Calculated properties

Task: estimate the PBEsol result for SiSn (space group R-3m) (-1% biaxial strain in the (11-20) plane).
Answer: min. optical phonon freq. at Γ (imag. as negative) 47.59 cm⁻¹